Simulation summary

| Formula | Symmetry | Case | Method | Average outward breathing displacement of the defect's nearest neighbours [Å] | Largest displacement of a host atom [Å] |
|---|---|---|---|---|---|
| Al3Ga2InP6 | P-4m2, tetragonal | neutral phosphorus-on-aluminum antisite (site 2 of 2), 24-atom cell | r²SCAN | 0.014 | 0.042 |
| Bi4InTe7 | P-3m1, trigonal | neutral tellurium-on-bismuth antisite (site 1 of 2), 36-atom cell | r²SCAN+D3(BJ) | -0.033 | 0.130 |
| Cr4GaNiS8 | I-4m2, tetragonal | neutral sulfur vacancy (next to 3 Cr and 1 Ga), 28-atom cell | r²SCAN | -0.105 | 0.554 |
| CoNi3Si8 | Fmmm, orthorhombic | neutral nickel vacancy (site 1 of 2), 24-atom cell | r²SCAN | -0.103 | 0.105 |
| C2IrU2 | I4/mmm, tetragonal | neutral iridium-on-uranium antisite, 25-atom cell | PBEsol | -0.099 | 0.213 |
| In3N2P | Cc, monoclinic | neutral nitrogen-on-phosphorus antisite, 36-atom cell | r²SCAN | -0.265 | 0.295 |
| Ta2PdC | R-3m | neutral C vacancy, 28-atom cell | r²SCAN | -0.025 | 0.040 |
| PdPt2RhSc4 | R-3m, rhombohedral | neutral scandium-on-palladium antisite, 32-atom cell | r²SCAN | 0.110 | 0.110 |
| As2Ga2In5P5 | Cm, monoclinic | neutral gallium-on-indium antisite (site 3 of 5), 42-atom cell | r²SCAN | -0.141 | 0.147 |
| Ba2Ag6As5 | I4/mmm | neutral As vacancy (site 1 of 3), 26-atom cell | r²SCAN | -0.214 | 0.217 |
| CuPd14Pt | Amm2, orthorhombic | neutral platinum-on-palladium antisite (site 3 of 7), 48-atom cell | r²SCAN | -0.001 | 0.011 |
| BiCl6Cu2K | P-1, triclinic | neutral copper vacancy, 30-atom cell | r²SCAN | -0.020 | 0.761 |
| Ca2IrSi | R3m, rhombohedral | neutral calcium vacancy (site 2 of 2), 28-atom cell | r²SCAN | -0.019 | 0.099 |
| Ga2Ir3La3 | P2_1/m, monoclinic | neutral gallium-on-iridium antisite (8-fold site), 32-atom cell | r²SCAN | 0.077 | 0.168 |
| Ba2InGa7 | P-4m2 | neutral Ba vacancy, 30-atom cell | r²SCAN | -0.059 | 0.116 |
| CuPZr4 | P4/mcc, tetragonal | neutral copper vacancy, 24-atom cell | r²SCAN | 0.011 | 0.098 |
| Cu2Ga2SeTe3 | C2, monoclinic | neutral gallium-on-copper antisite, 32-atom cell | r²SCAN | 0.152 | 0.221 |
| BaPb2S3 | P-3m1 | neutral Pb vacancy, 24-atom cell | r²SCAN | 0.275 | 0.359 |
| Al3Ti8 | C2/m, monoclinic | neutral titanium vacancy (site 1 of 4), 33-atom cell | r²SCAN | -0.002 | 0.073 |
| MoNi3 | Pm-3n, cubic | neutral molybdenum-on-nickel antisite, 32-atom cell | r²SCAN | 0.034 | 0.067 |
| La3Pt2Zn4 | C2/m, monoclinic | neutral zinc vacancy (next to 1 Pt and 2 Zn), 27-atom cell | r²SCAN | 0.078 | 0.138 |
| HfN6Ti4Zr | P3m1, trigonal | neutral nitrogen vacancy (site 5 of 6), 48-atom cell | r²SCAN | 0.077 | 0.078 |
| IrPt7 | Fm-3m, cubic | neutral iridium-on-platinum antisite (next to 2 Ir and 10 Pt), 32-atom cell | r²SCAN | -0.023 | 0.043 |
| Ge3Nb2Ti3 | P6_3/mcm, hexagonal | neutral niobium-on-titanium antisite, 32-atom cell | r²SCAN | 0.023 | 0.040 |
| GaAl5Sb6 | Pmm2 | neutral Al-on-Ga antisite, 48-atom cell | r²SCAN | 0.010 | 0.010 |
| Al4MgO8Zn | R3m, rhombohedral | neutral aluminum vacancy (4-fold site), 56-atom cell | r²SCAN | 0.257 | 0.328 |
| Sn2Ge3SSe4 | Cm | neutral Ge vacancy (site 1 of 3), 30-atom cell | PBEsol | 0.114 | 0.245 |
| Ge2MoSi6W3 | C2/m, monoclinic | neutral tungsten-on-germanium antisite, 36-atom cell | r²SCAN | -0.002 | 0.059 |
| LaSeSn | I4/mmm, tetragonal | neutral tin-on-selenium antisite, 30-atom cell | r²SCAN | 0.188 | 0.316 |
| InNi5P | P4/mmm, tetragonal | neutral indium vacancy, 28-atom cell | r²SCAN | -0.099 | 0.180 |
| Cd5Se8Zn3 | P3m1, trigonal | neutral selenium vacancy (site 4 of 8), 48-atom cell | HSE06 | -0.487 | 0.693 |
| InMn2Pd4Sn | R-3m, rhombohedral | neutral indium vacancy, 32-atom cell | PBEsol | -0.122 | 0.126 |